optB88-vdW run on NbPtGe (space group Pnma, orthorhombic) finished: density of states within about 0.4 eV of the Fermi level = 0.605 states/eV per atom
DFT-LDA run on In4SiS3 (space group Pmmm, orthorhombic) finished: density of states within about 0.4 eV of the Fermi level = 0.303 states/eV per atom
r²SCAN+D3(BJ) run on Mo2Re2S7Se (space group P3m1) finished: density of states within about 0.4 eV of the Fermi level = 0.492 states/eV per atom
GGA-PBEsol run on IrPtCo6Si4 (space group Pm, monoclinic) finished: density of states within about 0.4 eV of the Fermi level = 0.843 states/eV per atom, spin polarisation near the Fermi level = -12.69 %, largest spin moment on one atom = 0.646 μB
r²SCAN+SOC run on Mo5Ge3 (space group I4/mcm, tetragonal), -0.75% [001] uniaxial strain finished: density of states within about 0.4 eV of the Fermi level = 0.625 states/eV per atom
DFT-LDA run on TaNbO4 (space group Pmn21), at 10 GPa finished: density of states within about 0.4 eV of the Fermi level = 0.410 states/eV per atom
GGA-PBEsol run on Co6NiTa2V2 (space group P3m1, trigonal), under biaxial strain of -3% in the (0001) plane finished: density of states within about 0.4 eV of the Fermi level = 0.834 states/eV per atom, energy relative to the unstrained cell = 34.03 meV/atom, mean in-plane stress, positive in tension = -15.54 GPa
TASK run on Sb6SeS5 (space group P1, triclinic), 2 GPa finished: density of states within about 0.4 eV of the Fermi level = 0.093 states/eV per atom
BEEF-vdW run on HfTe5 (space group Cmcm, orthorhombic), constrained to the CrTe5 lattice finished: density of states within about 0.4 eV of the Fermi level = 0.194 states/eV per atom
GGA-PBEsol run on MnCu14Sn (space group P4/mmm, tetragonal) finished: density of states within about 0.4 eV of the Fermi level = 0.374 states/eV per atom, spin polarisation near the Fermi level = -17.80 %, largest spin moment on one atom = 3.731 μB
HSE06 hybrid DFT run on Ta4ReWMnCr (space group Pmm2, orthorhombic) finished: density of states within about 0.4 eV of the Fermi level = 0.470 states/eV per atom
r2SCAN meta-GGA run on Ca2PtRhSi2 (space group P21/m, monoclinic), +1.5% (001) biaxial strain, out-of-plane dimension fixed finished: density of states within about 0.4 eV of the Fermi level = 0.547 states/eV per atom, energy relative to the unstrained cell = 4.206 meV/atom, mean in-plane stress, positive in tension = 2.163 GPa